Computed values

Calculations on BaZnAuGa2 [Imm2] (on the lattice of BaMgAuGa2) with r²SCAN yield an electron-phonon resistivity at 300 K of 54.7 μΩ·cm.

With r²SCAN, we obtain for Ta3W4Ti [Pmm2] an electron-phonon resistivity at 300 K of 90.8 μΩ·cm.

With PBEsol, we obtain for Mo6GeSi2 [P-62m] an electron-phonon resistivity at 300 K of 94.7 μΩ·cm.

Calculations on Zr4SiC2P [P-6m2] with r²SCAN yield an electron-phonon resistivity at 300 K of 46.7 μΩ·cm.

With PBEsol, we obtain for fcc copper (+2% strain applied along the [110] axis) an electron-phonon resistivity at 300 K of 1.7 μΩ·cm. In the lab, unstrained Cu (fcc, Fm-3m) shows a resistivity of 1.72 μΩ cm (293 K).

With PBEsol, we obtain for ZrTiCu2Si4 [P4mm] an electron-phonon resistivity at 300 K of 28.7 μΩ·cm.

With PBEsol, we obtain for V2Ag [Fmmm] an electron-phonon resistivity at 300 K of 29.6 μΩ·cm.

Calculations on Ti2PtPd [Cmmm] with PBEsol yield an electron-phonon resistivity at 300 K of 17.6 μΩ·cm.